Within PBEsol, Na3AsSe4 (space group I-43m) is found to have a lowest optical phonon at the zone centre (negative if imaginary) of 52.38 cm⁻¹.
MoRuNi₂ (space group Pmm2) was studied in PBEsol, where its lowest optical phonon at the zone centre (negative if imaginary) equals 124.2 cm⁻¹, its electron-phonon coupling constant λ equals 0.448 and its electrons' mean free path at 300 K equals 4.021 nm.
Within r2SCAN, Zr₂Sn (space group I4/mmm) is found to have a lowest optical phonon at the zone centre (negative if imaginary) of 153.1 cm⁻¹, a resistivity from phonons at 300 K (in the basal plane) of 58.79 μΩ cm, a resistivity from phonons at 300 K (along c) of 30.69 μΩ cm, an electron-phonon coupling constant λ of 0.221 and an electrons' mean free path at 300 K of 9.176 nm.
Within PBEsol, MgZn₄SSe₄ (space group I-4m2) (uniaxial [001] strain of -2%) is found to have a lowest optical phonon at the zone centre (negative if imaginary) of 46.80 cm⁻¹.